Calculated properties

Task: estimate the PBEsol result for Co3Pt3Cu (space group Cm) (+2.25% shear strain between [001] and [010]).
Answer: density of states within about 0.2 eV of the Fermi level 0.986 states/eV per atom, spin polarisation near the Fermi level -60.00 %, largest spin moment on one atom 1.862 μB, energy relative to the unstrained cell 2.633 meV/atom and shear stress 2.921 GPa

Q: What does PBEsol give for Ir5 Pd2 W1 (space group Fmmm) (at the lattice parameters of WPt5Pd2)?
A: The density of states within about 0.2 eV of the Fermi level is 0.948 states/eV per atom.

Task: estimate the r²SCAN+rVV10 result for Mn2 Nb1 Te6 (space group C2/m) (+1.6% (010) biaxial strain).
Answer: density of states within about 0.2 eV of the Fermi level 0.601 states/eV per atom, spin polarisation near the Fermi level 6.12 % and largest spin moment on one atom 3.400 μB

Q: What does HSE06 give for Al5 Rh2 Ti1 (space group P2/m)?
A: The density of states within about 0.2 eV of the Fermi level is 0.349 states/eV per atom, the shear modulus (Hill average) is 68.87 GPa, the Young's modulus (Hill average) is 179.2 GPa, the Poisson's ratio (Hill average) is 0.301, the longitudinal speed of sound in a polycrystal is 6.616 km/s and the transverse speed of sound in a polycrystal is 3.531 km/s.